{"formula": "Ca2LuO2N", "sg": "I4/mmm", "xc": "DFT-r2SCAN", "E_f [eV per atom]": -2.8}
{"formula": "Li4ZnWN4", "sg": "Pmmn, orthorhombic", "xc": "DFT-r2SCAN", "average volume per atom [A^3/atom]": 11}
{"formula": "Ca2PbMoO6", "sg": "R3", "xc": "DFT-r2SCAN", "E_f [eV per atom]": -2.5}
{"formula": "Zn2(NH2)F3", "sg": "P21/m", "xc": "r2SCAN+rVV10", "remark": "without LO-TO splitting", "highest phonon wavenumber at q = 0 (without LO–TO splitting) [cm^-1]": 3531}
{"formula": "LiAl(CN2)2", "sg": "Pbcn", "xc": "r2SCAN+D4", "wavenumber of the softest optical phonon [cm^-1]": 73, "highest zone-centre vibrational frequency including the LO shift [cm^-1]": 2327, "total width of the hyperbolic bands [cm^-1]": 570, "lowest polar phonon frequency [cm^-1]": 253}
{"formula": "BiPtNbO5", "sg": "Pm, monoclinic", "xc": "DFT-HSE06", "calculated direct gap E_g^dir [eV]": 3.06}
{"formula": "TiSnO3", "sg": "R3m, rhombohedral", "xc": "r2SCAN+rVV10", "average volume per atom [A^3/atom]": 12}
{"formula": "CaSnN2", "sg": "R-3m, rhombohedral", "xc": "DFT-r2SCAN", "optical dielectric constant calculated with r2SCAN": 6.60}
{"formula": "KY2CuS4", "sg": "Cmcm", "case": "temperature: 300, bands: hse06, carriers: holes, doping: 19", "xc": "AMSET (r2SCAN's bands fitted to HSE06's, with spin-orbit coupling)", "thermoelectric power from AMSET for 10¹⁹ holes/cm³ at 300 K [μV/K]": 288}
{"formula": "ReAlSi", "sg": "Ibam", "xc": "r2SCAN+rVV10", "E_f [eV per atom]": -0.5}
{"formula": "NdTaO4", "sg": "P21/c, monoclinic", "xc": "DFT-r2SCAN", "density [g/cm³]": 8.13, "ΔE vs. competing phases [meV per atom]": 17}
{"formula": "Cs2PdAs2", "sg": "Cmcm, orthorhombic", "xc": "r2SCAN+rVV10", "low-frequency dielectric constant": 11}
{"formula": "Hf2Mo3Zn", "sg": "R-3m, rhombohedral", "xc": "DFT-r2SCAN", "calculated energy band gap [eV]": 0.0}
{"formula": "Tl2Sr2U3O12", "sg": "R-3m, rhombohedral", "xc": "DFT-r2SCAN", "average volume per atom [A^3/atom]": 15}
{"formula": "Sr2Bi2IBr", "sg": "P4/nmm, tetragonal", "xc": "r2SCAN, from the optical spectrum", "free-carrier plasma frequency ω_p [eV]": 4.27}
{"formula": "Li4FeSb2", "sg": "P4222, tetragonal", "xc": "DFT-r2SCAN", "electron effective mass [m_0]": 1.87}
{"formula": "Ca2Al3O6", "sg": "I-43m", "xc": "DFT-r2SCAN", "average volume per atom [A^3/atom]": 16}
{"formula": "WSBr4", "sg": "I4, tetragonal", "xc": "DD-r2SCANH with spin-orbit coupling", "calculated energy band gap [eV]": 2.9}
{"formula": "LiCaAlH6", "sg": "P312, trigonal", "xc": "DFT-r2SCAN", "density [g/cm³]": 1.43, "ΔE vs. competing phases [meV per atom]": 10, "crystal binding energy relative to isolated atoms [eV per atom]": 2.75}
{"formula": "Sc3Ga5O12", "sg": "Pm, monoclinic", "xc": "DFT-r2SCAN", "E_f [eV per atom]": -2.7}
{"formula": "Ba4O3(O2)", "sg": "I4mm, tetragonal", "xc": "DFT-r2SCAN", "optical dielectric constant": 3.80, "min. optical phonon freq. (Γ point) [cm^-1]": 63, "highest zone-centre vibrational frequency including the LO shift [cm^-1]": 932, "average frequency of the IR-active modes [cm^-1]": 140}
{"formula": "ScIrGe", "sg": "Pnma, orthorhombic", "xc": "r2SCAN, from the Fermi surface", "average Drude plasma frequency [eV]": 1.82}
{"formula": "MgPtBi", "sg": "F-43m", "xc": "DFT-PBEsol", "electrical resistivity anisotropy ratio (max/min)": 1.00, "electron-phonon resistivity at 300 K along the direction of highest conductivity [μΩ cm]": 11.50, "line resistivity at 8 nm linewidth and 300 K (square cross-section) [μΩ cm]": 24.3, "Drude transport lifetime τ_tr at T = 300 K [fs]": 12.9, "DFT-PBEsol intraband plasma frequency [eV]": 5.74, "phonon-limited electrical resistivity at 77 K from the Ziman formula [μΩ cm]": 2.25}
{"formula": "CePtSn", "sg": "F-43m, cubic", "xc": "DFT-r2SCAN", "calculated direct gap E_g^dir [eV]": 0.16}
{"formula": "AcInN2", "sg": "P63/mmc", "xc": "DFT-r2SCAN", "E_f [eV per atom]": -0.6}
{"formula": "YRuP", "sg": "Pnma, orthorhombic", "xc": "r2SCAN, from the Fermi surface", "average Drude plasma frequency [eV]": 2.16}
{"formula": "KAu3S2", "sg": "P-3m1, trigonal", "xc": "DFT-HSE06", "calculated energy band gap [eV]": 2.8}
{"formula": "Hg2AuSbF6", "sg": "P312, trigonal", "xc": "r2SCAN+rVV10", "E_f [eV per atom]": -1.8}
{"formula": "Li4Pd3Bi3", "sg": "I-4m2", "xc": "DFT-r2SCAN", "density [g/cm³]": 8.25, "ΔE vs. competing phases [meV per atom]": 23, "crystal binding energy relative to isolated atoms [eV per atom]": 3.02, "Fermi-level density of states [per eV per atom]": 0.40}
{"formula": "CaSnI4", "sg": "Pmm2, orthorhombic", "xc": "optB86b-vdW", "average volume per atom [A^3/atom]": 41}
{"formula": "TlYO2", "sg": "P63/mmc", "xc": "DFT-r2SCAN", "electron effective mass [m_0]": 0.67}
{"formula": "Tl2HgS2", "sg": "Pbca", "xc": "DFT-r2SCAN", "E_f [eV per atom]": -0.3}